{"formula": "Zn2Si2PSb3", "sg": "C2", "xc": "DFT-PBEsol", "calculated minimum direct band gap [eV]": 0.633}
{"formula": "CaNbOsGa", "sg": "F4̄3m, No. 216", "xc": "MN15-L", "calculated minimum direct band gap [eV]": 0.862}
{"formula": "ScGaAl₂N₄", "sg": "Cmmm, No. 65", "case": "+2.4% uniaxial deformation along [100]", "xc": "PBE0", "calculated minimum direct band gap [eV]": 4.141}
{"formula": "AlBiO4", "sg": "P3121", "xc": "DD-r2SCANH", "calculated minimum direct band gap [eV]": 4.178}
{"formula": "γ-copper(I) bromide", "sg": "F4̄3m, No. 216", "case": "P = 0.5 GPa", "xc": "SCAN", "calculated minimum direct band gap [eV]": 0.864, "experiment": "CuBr (cubic, F-43m) at ambient pressure: band gap = 2.94 eV (300 K, direct)"}
{"formula": "MgHgS₂", "sg": "P4̄m2, No. 115", "xc": "GLLB-SC", "calculated minimum direct band gap [eV]": 2.377}
{"formula": "MgSiO₃ (magnesium metasilicate)", "sg": "Ibam, No. 72", "case": "[001]–[010] shear strain: +1.12%", "xc": "DD-r2SCANH", "calculated minimum direct band gap [eV]": 9.273, "experiment": "unstrained MgSiO3 (enstatite, Pbca): band gap = 8.8 eV (300 K, normal-incidence specular reflectance)"}
{"formula": "MgZn₆S₇", "sg": "R3m, No. 160", "xc": "r2SCANh", "calculated minimum direct band gap [eV]": 3.423}
{"formula": "MgCd2Se2Te", "sg": "Cm", "case": "on the lattice of MgZn2Se2Te", "xc": "DFT-HSE06", "calculated minimum direct band gap [eV]": 2.273}
{"formula": "Ba2BiSbO6", "sg": "C2/m", "case": "+1% uniaxial strain along [100]", "xc": "DFT-PBEsol", "calculated minimum direct band gap [eV]": 2.676}
{"formula": "RbLiCdO2", "sg": "C2/m", "xc": "DFT (LDA)", "calculated minimum direct band gap [eV]": 1.270}
{"formula": "4H-SiC", "sg": "P63mc", "case": "at 5 GPa", "xc": "DFT (LDA)", "calculated minimum direct band gap [eV]": 3.340, "experiment": "SiC (3C, F-43m) at ambient pressure: smallest direct gap = 6.0 eV (298 K)"}
{"formula": "K2Ga2GeO6", "sg": "C2/m", "case": "at 9 GPa", "xc": "DD-r2SCANH", "calculated minimum direct band gap [eV]": 7.666}
{"formula": "Al₂AsSb", "sg": "I4̄2d, No. 122", "xc": "DFT-HSE06", "calculated minimum direct band gap [eV]": 1.853}
{"formula": "Ga2Al3P3As2", "sg": "R3m", "case": "-1% biaxial strain in the (0001) plane", "xc": "DFT-PBEsol", "calculated minimum direct band gap [eV]": 1.399}
{"formula": "TeI₃", "sg": "Cm, No. 8", "xc": "r2SCAN+D3(BJ)", "calculated minimum direct band gap [eV]": 1.377}
{"formula": "AgHg2AlTe4", "sg": "I-42m", "case": "at 1.5 GPa", "xc": "DFT-HSE06", "calculated minimum direct band gap [eV]": 1.023}
{"formula": "LuInSe₂", "sg": "R3m, No. 160", "case": "under biaxial strain of +1% in the (0001) plane, other dimensions fixed", "xc": "HISS", "calculated minimum direct band gap [eV]": 2.401, "strain energy [meV per atom]": 1.653, "average of the two in-plane principal stresses (tension taken as positive) [GPa]": 0.937}
{"formula": "In4AlPSb4", "sg": "I-4m2", "xc": "DFT-r2SCAN", "calculated minimum direct band gap [eV]": 0.368}
{"formula": "Ag₂B₂TeS₂Se", "sg": "C2, No. 5", "case": "+3.6% (001) biaxial strain", "xc": "LDA+SOC", "calculated minimum direct band gap [eV]": 1.233}
{"formula": "Ga₅B₃As₈", "sg": "R3m, No. 160", "xc": "DFT-HSE06", "calculated minimum direct band gap [eV]": 0.870}
{"formula": "InGa₄P₃As₂", "sg": "R3m, No. 160", "xc": "DFT-r2SCAN", "calculated minimum direct band gap [eV]": 1.195}
{"formula": "RbK₂ScCl₆", "sg": "R3̄, No. 148", "xc": "vdW-DF3-opt1", "calculated minimum direct band gap [eV]": 4.184}
{"formula": "NaAu (sodium auride)", "sg": "Fm3̄m, No. 225", "xc": "optPBE-vdW", "calculated minimum direct band gap [eV]": 1.725}